Simulation summary

## low-cristobalite SiO2(101) carrying 4.9 Si-H moieties per nm², reaction Si-H* + MoCl5 → Si-Cl* + MoHCl4, 1.63 nm² surface unit cell, gas-phase pressure of 10 Pa
transition-state theory on optB88-vdW//r2SCAN+rVV10 results
remark: r2SCAN+rVV10 missed its lab check on sticking probabilities
log10 of the site-normalized net reaction rate in s⁻¹ at 150 °C, with competing channels neglected: -5.1
log10 of the site-normalized net reaction rate in s⁻¹ at 250 °C, with competing channels neglected: -4.3
log10 of the site-normalized net reaction rate in s⁻¹ at 350 °C, with competing channels neglected: -3.8
log10 of the site-normalized net reaction rate in s⁻¹ at 450 °C, with competing channels neglected: -3.3